Relaxed structures from a DFT study of a free-standing 1.1 nm thick (100) film of CuAl2 (I4/mcm); 11 atomic layers, both faces Al-terminated and cut 1.09 Å above the next Al layer, with 3.5 Cl atoms/nm² adsorbed in an ordered layer on the top face

They can include metastable forms, forms that only their symmetry keeps from distorting, and reference structures, such as a clean host or a free molecule. Many lattices were held, and may come from another functional.

A film (16 Al, 1 Cl and 6 Cu atoms), relaxed in PBEsol:
23
Lattice="4.7938 0 0 0 5.995 0 0 0 25.1" pbc="T T F"
Al 2.417 5.138 7.546
Al 4.78 0.892 7.553
Al 2.374 2.046 8.422
Al 0.029 3.962 8.414
Cu 1.199 0.004 9.625
Cu 3.597 0.004 9.624
Al 0 2.08 10.444
Al 2.394 3.923 10.443
Al 2.392 0.977 11.605
Al 0.004 5.026 11.608
Cu 3.592 3 12.504
Cu 1.196 3 12.557
Al 0.003 0.979 13.477
Al 2.387 5.024 13.47
Al 2.34 2.08 14.649
Al 0.038 3.93 14.634
Cu 3.586 5.991 15.363
Cu 1.191 0 15.598
Al 4.6 2.016 16.512
Al 2.561 3.992 16.557
Al 2.436 0.683 17.679
Al 4.743 5.379 17.696
Cl 1.231 3.092 18.496

A film (16 Al, 1 Cl and 6 Cu atoms), relaxed in PBEsol:
23
Lattice="4.7938 0 0 0 5.995 0 0 0 25.1" pbc="T T F"
Al 0.009 0.762 7.583
Al 2.406 4.943 7.607
Al 2.408 1.935 8.432
Al 0.008 3.847 8.458
Cu 1.211 5.893 9.653
Cu 3.604 5.894 9.653
Al 0.013 1.968 10.454
Al 2.412 3.821 10.452
Al 2.41 0.859 11.636
Al 0.012 4.936 11.631
Cu 1.219 2.908 12.512
Cu 3.61 2.905 12.515
Al 0.019 0.893 13.516
Al 2.42 4.937 13.536
Al 0.025 3.911 14.543
Al 2.419 1.98 14.551
Cu 1.218 5.951 15.556
Cu 3.625 5.958 15.579
Al 2.446 3.895 16.43
Al 0.013 2.065 16.503
Al 2.398 1.3 17.337
Al 0.046 4.746 17.429
Cl 0.356 5.397 19.453

A film (16 Al, 1 Cl and 6 Cu atoms), relaxed in PBEsol:
23
Lattice="4.7938 0 0 0 5.995 0 0 0 25.1" pbc="T T F"
Al 0.002 0.801 7.609
Al 2.398 4.993 7.626
Al 2.398 1.969 8.461
Al 0 3.881 8.476
Cu 1.202 5.924 9.679
Cu 3.596 5.925 9.678
Al 0.004 2 10.475
Al 2.402 3.851 10.475
Al 2.401 0.882 11.663
Al 0.003 4.963 11.657
Cu 1.208 2.933 12.538
Cu 3.601 2.931 12.538
Al 0.009 0.917 13.544
Al 2.409 4.962 13.564
Al 2.409 1.999 14.572
Al 0.012 3.934 14.568
Cu 1.205 5.974 15.594
Cu 3.614 5.978 15.605
Al 2.422 3.918 16.44
Al 0.01 2.079 16.522
Al 2.401 1.338 17.359
Al 0.024 4.747 17.453
Cl 0.178 5.304 19.513

A film (16 Al, 1 Cl and 6 Cu atoms), relaxed in PBEsol:
23
Lattice="4.7938 0 0 0 5.995 0 0 0 25.1" pbc="T T F"
Al 4.739 0.99 7.595
Al 2.327 5.159 7.595
Al 2.346 2.117 8.447
Al 4.72 4.031 8.447
Cu 3.533 0.077 9.644
Cu 1.136 0.077 9.653
Al 4.726 2.144 10.458
Al 2.34 4.005 10.458
Al 2.339 1.038 11.631
Al 4.727 5.111 11.631
Cu 1.136 3.074 12.513
Cu 3.533 3.074 12.524
Al 4.724 1.052 13.52
Al 2.342 5.097 13.52
Al 2.334 2.121 14.562
Al 4.732 4.027 14.562
Cu 1.136 0.077 15.518
Cu 3.533 0.077 15.584
Al 4.678 2.181 16.534
Al 2.387 3.968 16.534
Al 2.248 1.23 17.433
Al 0.024 4.919 17.433
Cl 1.136 0.077 19.232

A film (16 Al, 1 Cl and 6 Cu atoms), relaxed in r2SCAN:
23
Lattice="4.7938 0 0 0 5.995 0 0 0 25.1" pbc="T T F"
Al 4.743 1.083 7.664
Al 2.322 5.066 7.664
Al 2.345 2.131 8.459
Al 4.721 4.017 8.459
Cu 3.533 0.077 9.644
Cu 1.136 0.077 9.662
Al 4.725 2.135 10.469
Al 2.341 4.014 10.469
Al 2.341 1.036 11.639
Al 4.725 5.113 11.639
Cu 1.136 3.074 12.512
Cu 3.533 3.074 12.516
Al 4.719 1.047 13.518
Al 2.347 5.102 13.518
Al 2.333 2.098 14.537
Al 4.733 4.05 14.537
Cu 1.136 0.077 15.517
Cu 3.533 0.077 15.624
Al 4.655 2.194 16.489
Al 2.411 3.955 16.489
Al 2.217 1.283 17.403
Al 0.055 4.865 17.403
Cl 1.136 0.077 19.197

A film (16 Al, 1 Cl and 6 Cu atoms), relaxed in PBEsol:
23
Lattice="4.7938 0 0 0 5.995 0 0 0 25.1" pbc="T T F"
Al 4.79 0.832 7.625
Al 2.393 5.011 7.648
Al 2.393 2.004 8.473
Al 4.79 3.917 8.498
Cu 1.197 5.962 9.694
Cu 3.59 5.962 9.694
Al 4.79 2.037 10.493
Al 2.393 3.89 10.491
Al 2.393 0.927 11.676
Al 4.79 5.006 11.672
Cu 1.197 2.976 12.553
Cu 3.59 2.976 12.553
Al 4.79 0.962 13.559
Al 2.393 5.007 13.577
Al 2.393 2.045 14.588
Al 4.79 3.983 14.582
Cu 1.189 0.028 15.612
Cu 3.598 0.028 15.612
Al 4.79 2.13 16.534
Al 2.393 3.967 16.456
Al 2.393 1.388 17.37
Al 4.79 4.804 17.468
Cl 4.79 5.373 19.53

A film (16 Al, 1 Cl and 6 Cu atoms), relaxed in r2SCAN:
23
Lattice="4.7938 0 0 0 5.995 0 0 0 25.1" pbc="T T F"
Al 4.79 0.877 7.687
Al 2.393 4.954 7.707
Al 2.393 2.004 8.477
Al 4.79 3.897 8.492
Cu 1.197 5.955 9.713
Cu 3.59 5.955 9.713
Al 4.79 2.032 10.5
Al 2.393 3.882 10.494
Al 2.393 0.937 11.69
Al 4.79 5.014 11.697
Cu 1.197 2.985 12.549
Cu 3.59 2.985 12.549
Al 4.79 0.97 13.566
Al 2.393 5.028 13.578
Al 4.79 4.038 14.55
Al 2.393 2.031 14.556
Cu 1.189 0.05 15.649
Cu 3.597 0.05 15.649
Al 2.393 3.984 16.376
Al 4.79 2.151 16.472
Al 2.393 1.491 17.335
Al 4.79 4.743 17.444
Cl 4.79 5.202 19.517
